Computed values

formula, symmetry, case, functional, change in supercell volume on replacing one carbon atom with oxygen [Å³]
rhombohedral Sc4TaC4, R-3m, oxygen dissolved at low concentration, r²SCAN, -8.1